DFT results

Compound  Space group  Theory  Result
hP12-WB2  P63/mmc  DFT (r2SCAN)  average Bader volume per W atom 12.4 Å³; average Bader volume per B atom 7.5 Å³
InScMgTe₃  #63  r²SCAN+rVV10  average Bader volume per Mg atom 6.7 Å³; average Bader volume per Sc atom 12.3 Å³; average Bader volume per In atom 29.5 Å³; average Bader volume per Te atom 44.0 Å³
NpK₂Cs₃F₉  #164  r²SCAN+U  average Bader volume per Cs atom 38.4 Å³; average Bader volume per K atom 18.4 Å³; average Bader volume per Np atom 16.7 Å³; average Bader volume per F atom 18.5 Å³
RhMgSc₃  #12  DFT (r2SCAN)  average Bader volume per Sc atom 15.8 Å³; average Bader volume per Mg atom 22.5 Å³; average Bader volume per Rh atom 34.1 Å³
PtTi₆Se₂  #189  DFT (r2SCAN)  average Bader volume per Ti atom 12.2 Å³; average Bader volume per Pt atom 26.7 Å³; average Bader volume per Se atom 23.4 Å³
C₁₂H₁₂EuNaO₁₂  #20  r²SCAN+rVV10  average Bader volume per Na atom 8.7 Å³; average Bader volume per Eu atom 14.5 Å³; average Bader volume per H atom 4.0 Å³; average Bader volume per C atom 8.4 Å³; average Bader volume per O atom 16.7 Å³
ordered Ta₀.₂₅Nb₀.₇₅Ir  #51  DFT (r2SCAN)  average Bader volume per Ta atom 13.0 Å³; average Bader volume per Nb atom 12.6 Å³; average Bader volume per Ir atom 19.0 Å³
Ac₂O₆S  #15  DFT (r2SCAN)  average Bader volume per Ac atom 21.8 Å³; average Bader volume per S atom 3.5 Å³; average Bader volume per O atom 14.7 Å³
Zn₄Rh₄Sr₃  #217  DFT (r2SCAN)  average Bader volume per Sr atom 20.0 Å³; average Bader volume per Rh atom 22.7 Å³; average Bader volume per Zn atom 20.2 Å³
Ga₃Pd₄Ca₄  #15  DFT (r2SCAN)  average Bader volume per Ca atom 14.3 Å³; average Bader volume per Pd atom 27.1 Å³; average Bader volume per Ga atom 21.4 Å³
Ga₂Pt₂Ba  #129  DFT (r2SCAN)  average Bader volume per Ba atom 23.9 Å³; average Bader volume per Pt atom 25.5 Å³; average Bader volume per Ga atom 15.1 Å³
Sr2PtBiN  P4/mmm  r²SCAN+rVV10  average Bader volume per Sr atom 19.3 Å³; average Bader volume per Pt atom 27.3 Å³; average Bader volume per Bi atom 44.1 Å³; average Bader volume per N atom 13.7 Å³
CeFe2TiO6  P21/c  r²SCAN+U  average Bader volume per Ce atom 15.4 Å³; average Bader volume per Fe atom 10.1 Å³; average Bader volume per Ti atom 6.8 Å³; average Bader volume per O atom 12.2 Å³
Y2Se3  C2/m  r²SCAN+rVV10  average Bader volume per Y atom 15.1 Å³; average Bader volume per Se atom 37.2 Å³
CsTlSiTe3  C2/m  r²SCAN+rVV10  average Bader volume per Cs atom 39.2 Å³; average Bader volume per Tl atom 34.7 Å³; average Bader volume per Si atom 16.0 Å³; average Bader volume per Te atom 46.9 Å³
AlMg₄Sr₅  #123  DFT (r2SCAN)  average Bader volume per Sr atom 24.8 Å³; average Bader volume per Mg atom 46.5 Å³; average Bader volume per Al atom 46.1 Å³
Nb₆C₂N  #164  DFT (r2SCAN)  average Bader volume per Nb atom 15.3 Å³; average Bader volume per C atom 11.2 Å³; average Bader volume per N atom 10.3 Å³
V₇O₁₃  #1  r²SCAN+U  average Bader volume per V atom 7.2 Å³; average Bader volume per O atom 11.6 Å³
Y2Fe2Al  P4/mbm  DFT (r2SCAN)  average Bader volume per Y atom 16.5 Å³; average Bader volume per Fe atom 22.0 Å³; average Bader volume per Al atom 23.7 Å³
VOF₂  #1  r²SCAN+U  average Bader volume per V atom 7.0 Å³; average Bader volume per O atom 14.9 Å³; average Bader volume per F atom 13.7 Å³
ordered Hf₀.₅Zr₀.₅AuGe₂  #99  DFT (r2SCAN)  average Bader volume per Hf atom 14.3 Å³; average Bader volume per Zr atom 14.5 Å³; average Bader volume per Au atom 19.0 Å³; average Bader volume per Ge atom 19.3 Å³
Al₅Rh₆Ti  #65  DFT (r2SCAN)  average Bader volume per Ti atom 8.7 Å³; average Bader volume per Rh atom 21.1 Å³; average Bader volume per Al atom 5.3 Å³
V₂₃C₆  #225  DFT (r2SCAN)  average Bader volume per V atom 11.4 Å³; average Bader volume per C atom 11.1 Å³
Pt₇Rh₄Zr  #2  DFT (r2SCAN)  average Bader volume per Zr atom 11.1 Å³; average Bader volume per Rh atom 14.1 Å³; average Bader volume per Pt atom 16.3 Å³
ThCs₂I₈  #12  r²SCAN+rVV10  average Bader volume per Cs atom 41.4 Å³; average Bader volume per Th atom 23.1 Å³; average Bader volume per I atom 53.5 Å³
ordered Cs₁.₅K₀.₅HgCl₄  #164  r²SCAN+rVV10  average Bader volume per Cs atom 41.5 Å³; average Bader volume per K atom 18.8 Å³; average Bader volume per Hg atom 25.2 Å³; average Bader volume per Cl atom 36.5 Å³
PdBaSeO₆  #149  DFT (r2SCAN)  average Bader volume per Ba atom 25.8 Å³; average Bader volume per Pd atom 11.3 Å³; average Bader volume per Se atom 6.4 Å³; average Bader volume per O atom 14.0 Å³
ZnSc₃  #194  DFT (r2SCAN)  average Bader volume per Sc atom 15.8 Å³; average Bader volume per Zn atom 33.8 Å³
CeCrAs₂O₈  #147  r²SCAN+U  average Bader volume per Ce atom 18.1 Å³; average Bader volume per Cr atom 7.6 Å³; average Bader volume per As atom 7.7 Å³; average Bader volume per O atom 14.0 Å³
U2Co6Al19  C2/m  DFT (r2SCAN)  average Bader volume per U atom 22.7 Å³; average Bader volume per Co atom 29.1 Å³; average Bader volume per Al atom 10.0 Å³
In₃Pd₂IrMg₃  #189  DFT (r2SCAN)  average Bader volume per Mg atom 6.3 Å³; average Bader volume per Ir atom 26.3 Å³; average Bader volume per Pd atom 27.8 Å³; average Bader volume per In atom 21.8 Å³
Ag₂AcO₄  #15  DFT (r2SCAN)  average Bader volume per Ag atom 15.1 Å³; average Bader volume per Ac atom 20.6 Å³; average Bader volume per O atom 12.7 Å³